Simulation summary

| Compound | System | Method | Remark | Result |
|---|---|---|---|---|
| N₂O on NH₂/H-terminated Si(100)-(2×1), one of each per dimer, with the NH₂ groups all on one side of the dimer row | adsorbed without dissociation, 0.85/nm² | rev-vdW-DF2//r2SCAN+rVV10 | not checked against measurements; at best metastable, as a reacted form is lower in r2SCAN+rVV10 | adsorption energy (negative if bound) -0.19 eV |
| 1,3-dimethylimidazol-2-ylidene adsorbed on Si0.5Ge0.5(100)-(2×1), with one H on each dimer atom | adsorbed without dissociation, 0.82/nm² | HSE06-D3//r2SCAN+rVV10 | not checked against measurements; one random arrangement of the alloy; at best metastable, as a reacted form is lower in r2SCAN+rVV10; a bond of the surface opens | adsorption energy (negative if bound) -0.82 eV |
| tetrakis(dimethylamido)hafnium adsorbed on bare Ni(111) | adsorbed without dissociation, 1.20/nm² | r2SCAN+rVV10 | this method missed its lab check | adsorption energy (negative if bound) -3.06 eV |
| ScCl₃_ad on the Al₃Sc(111) facet terminated by both Al and Sc and already bearing H adatoms at an areal density of 10.3 nm⁻² | in-plane cell area 1.16 nm² | optB88-vdW//rev-vdW-DF2 | the same calculation in rev-vdW-DF2 missed its lab check on clean surfaces | adsorption energy (negative if bound) -2.65 eV; change in adsorption energy from the clean surface (positive if weaker) 0.41 eV |
| MeSH adsorbed on bare anatase TiO2(101) | adsorbed without dissociation, 0.86/nm² | rev-vdW-DF2//r2SCAN+rVV10 | not checked against measurements | adsorption energy (negative if bound) -0.85 eV |
| CpH* on NiAl(110) (Al/Ni termination) | - | rev-vdW-DF2 | this method missed its lab check | adsorption energy (negative if bound) -0.67 eV; formation energy (against CH4(g) and H2(g)) 5.33 eV |
| AlMe2Cl adsorbed on α-cristobalite SiO2(101) with 4.9 Si-H per nm² | adsorbed without dissociation, 0.61/nm² | RPBE-D3//r2SCAN+rVV10 | not checked against measurements; counts from the monomer, though the vapour can be largely dimers | adsorption energy (negative if bound) -0.54 eV |
| CO adsorbed on Ru(101̄5) already carrying 14.8 O adatoms per square nanometre | in-plane cell area 1.35 nm² | rev-vdW-DF2 | this method missed its lab check on clean surfaces; the search may have missed a lower arrangement of the layer | adsorption energy (negative if bound) -1.23 eV; change in adsorption energy from the clean surface (positive if weaker) 0.94 eV |
| SiF₃I/δ-Ni₂Si(100) (Ni-terminated, axes b < a < c) | - | r2SCAN+rVV10//rev-vdW-DF2 | the same calculation in rev-vdW-DF2 missed its lab check | adsorption energy (negative if bound) -0.96 eV; formation energy (against HF(g), SiH4(g), HI(g) and H2(g)) -5.70 eV |
| MoOI adsorbed on Mo(321) | - | optB88-vdW//rev-vdW-DF2 | the same calculation in rev-vdW-DF2 missed its lab check | adsorption energy (negative if bound) -7.37 eV; formation energy (against Mo(s), HI(g), H2O(g) and H2(g)) -4.22 eV |
| HCl adsorbed on bare zinc-blende ZnS(110) | adsorbed without dissociation, 0.82/nm² | ωB97M-V//r2SCAN+rVV10 | the same calculation in r2SCAN+rVV10 missed its lab check | adsorption energy (negative if bound) -0.49 eV |
| O₃ adsorbed on Rh(111) already carrying 4.0 Cl adatoms per square nanometre | in-plane cell area 1.01 nm² | RPBE//rev-vdW-DF2 | the same calculation in rev-vdW-DF2 missed its lab check on clean surfaces; an adsorbed state may be short-lived; it may split as it lands | adsorption energy (negative if bound) -1.45 eV |
| HfCp(NMe2)3 adsorbed on bare θ-TaN(0001), ending in Ta | coverage 1.12 per nm², intact | rev-vdW-DF2 | the same calculation in r2SCAN+rVV10 missed its lab check; the surface is metastable, as it has a lower form | adsorption energy (negative if bound) -3.16 eV |
| BF₃ on hydroxylated wz-ZnO(101̄0) (3.0 terminal OH, 3.0 bridging OH, 3.0 H₂O per nm²) | adsorbed without dissociation, 0.75/nm² | RPBE-D3//r2SCAN+rVV10 | not checked against measurements | adsorption energy (negative if bound) -1.19 eV |
| tBuNH2 adsorbed on bare α-Al2O3(0001) | adsorbed without dissociation, 0.73/nm² | rev-vdW-DF2//r2SCAN+rVV10 | - | adsorption energy (negative if bound) -2.05 eV |
| RuCp2 adsorbed on Ru/Si-terminated CsCl-type RuSi(110) | - | r2SCAN+rVV10//rev-vdW-DF2 | the same calculation in rev-vdW-DF2 missed its lab check | adsorption energy (negative if bound) -0.74 eV; formation energy (against Ru(s), CH4(g) and H2(g)) 12.62 eV |
| SF₆ adsorbate on a clean bixbyite Y₂O₃(111) slab | adsorbed without dissociation, 0.52/nm² | rev-vdW-DF2//r2SCAN+rVV10 | not checked against measurements; at best metastable, as a reacted form is lower in r2SCAN+rVV10 | adsorption energy (negative if bound) -0.35 eV |
| B₂H₆ on hydroxylated m-HfO₂ (1̄11) with 2.3 on-top OH, 2.3 bridging OH and 2.3 co-adsorbed H₂O molecules per nm² | adsorbed without dissociation, 0.76/nm² | rev-vdW-DF2//r2SCAN+rVV10 | not checked against measurements | adsorption energy (negative if bound) -0.39 eV |
| SiH3(NMe2) adsorbed on hydroxylated hexagonal La2O3(0001), with 10.0 OH per nm² | coverage 0.83 per nm², intact | ωB97M-V//r2SCAN+rVV10 | not checked against measurements; one of several forms of this termination; the surface is metastable, as it has a lower form | adsorption energy (negative if bound) -0.90 eV |
| H₂ adspecies on the Si termination of tetragonal MoSi₂(112) | - | rev-vdW-DF2 | this method missed its lab check | adsorption energy (negative if bound) -0.06 eV |
| CH2NH adsorbed on Al-terminated Al3Ta(110) | - | rev-vdW-DF2 | this method missed its lab check | adsorption energy (negative if bound) -1.58 eV; formation energy (against CH4(g), NH3(g) and H2(g)) 0.83 eV |
| NF₃ on an unpassivated Ge(100) wafer surface, p(2×2) with buckled dimers | adsorbed without dissociation, 0.78/nm² | rev-vdW-DF2//r2SCAN+rVV10 | the same calculation in r2SCAN+rVV10 missed its lab check; at best metastable, as a reacted form is lower in r2SCAN+rVV10 | adsorption energy (negative if bound) -0.17 eV |
| Br* on clean RuAl(110) | surface concentration 1.00E14 cm-2 | vdW-DF2 | the same calculation in r2SCAN+rVV10 missed its lab check | adsorption energy (negative if bound) -2.84 eV; adsorption energy (against half a free Br2 molecule) -1.79 eV |
| SiCl₄ adsorbed on the clean In₀.₅Ga₀.₅As(110) surface | adsorbed without dissociation, 0.69/nm² | ωB97M-V//r2SCAN+rVV10 | the same calculation in r2SCAN+rVV10 missed its lab check; the alloy is an ordered stand-in; at best metastable, as a reacted form is lower in r2SCAN+rVV10 | adsorption energy (negative if bound) -0.60 eV |